| formula | symmetry | theory | remark | enthalpy of mixing ΔH_mix from the C2 end members Ag2CdSnS2Se2 and Ag2HgSnS2Se2 [meV per atom] |
|---|---|---|---|---|
| ordered Ag2Cd0.5Hg0.5SnS2Se2 | P1 | DFT (LDA) | doubtful: it includes the strain energy of another functional's geometry | -0.318 |